DFT results

- In6P5As (P-4m2, no. 115), Se-for-P substitution (site 3 of 3), 1-in-10 replacement: hybrid DFT (HSE06) calculated widest gap near the Fermi level 0.886 eV, calculated gap between filled and empty levels 0.000 eV
- Pd3Au3Ga2 (P-62m), (10-10) surface, 6.1 Å film: DFT (PBEsol) work function 4.96 eV
- YAu2Al2 (100) surface (I4/mmm, no. 139), d_slab = 8.2 Å: MACE-MPA-0 (machine-learned potential) surface energy 1.12 J/m²
- Pt4Au5 (I4/mmm, no. 139): DFT (PBEsol) (remark: without LO-TO splitting) top optical phonon 155 cm⁻¹
- SrAs2Se2S2 (P1, no. 1): rSCAN mean electron mass 0.35 electron masses
- Cs2LiPO4 (Cmc21, no. 36), Mg-for-Li substitution, 1-in-4 replacement: r2SCAN+D3(BJ)-ATM net spin moment of the cell 1 μB, largest spin moment on one atom 0.043 μB
- RaAgPoF (100) surface (P4/nmm, no. 129), d_slab = 9.4 Å: DFT (PBEsol) electron affinity 2.92 eV
- Co2Pt2NiAl, thin film exposing the (010) face, thickness t ≈ 7 Å (ordered-cell indices): DFT-LDA density of states within about 0.2 eV of the Fermi level 1.260 states/eV per atom, spin polarisation near the Fermi level -57.74 %, largest spin moment on one atom 1.606 μB
- NbRuCoAl (P4mm, no. 99), neutral antisite Co on the Ru sublattice (next to 4 Al, 1 Co, 4 Nb and 5 Ru), calculated in a cell of 48 atoms: DFT (r2SCAN) (remark: not the ground state) mean outward shift of the defect site's first shell of neighbours -0.015 Å, largest shift of a host atom 0.039 Å
- In6P2As3Sb (P2/m, no. 10), neutral As monovacancy (site 1 of 2), 24-atom simulation cell, with respect to the elemental phases: DFT (PBEsol) defect formation energy 0.64 eV
- V2MoPd (110) surface (P4/mmm, no. 123), d_slab = 10.8 Å: vdW-DF3-opt2 work function 4.82 eV
- UV2O6 (P-31m, no. 162), neutral O monovacancy, calculated in a cell of 27 atoms: DFT (r2SCAN) net spin moment of the cell 14 μB, largest spin moment on one atom 1.723 μB
- Pd4AuSn (010) surface (C2/m, no. 12), d_slab = 7.9 Å: DFT (r2SCAN) calculated band gap 0.00 eV
- Hf2AgCu (110) surface (P4mm, no. 99), d_slab = 14.1 Å: DFT (r2SCAN) mean distance to the nearest neighbour 2.751 Å, distance between the film's outermost nuclei 11.94 Å, shortest distance between two atoms 2.623 Å
- ReSi5N8 (P1), close pair: WC calculated gap between filled and empty levels 0.449 eV
- La2TaN3O (Immm), neutral Ta interstitial, 35-atom cell: revTPSS calculated widest gap near the Fermi level 0.676 eV, calculated gap between filled and empty levels 0.000 eV